First-principles data

With DD-PBE0 on HSE06 geometries, we obtain for the Li_Al-O_N associate in w-aluminum nitride (charge 0, spin 1/2, about Cs symmetry, nucleus: N with 3 Al at 1.89 Å and 1 Li at 2.35 Å, with the most spin) a ¹⁴N isotropic hyperfine coupling constant of 20.5 MHz, a dipolar hyperfine coupling T of ¹⁴N (A∥ = A_iso + 2T) of 34.3 MHz, an e²Qq/h (¹⁴N) of 5.43 MHz and an atomic spin population (Voronoi partitioning) of 0.734 electrons.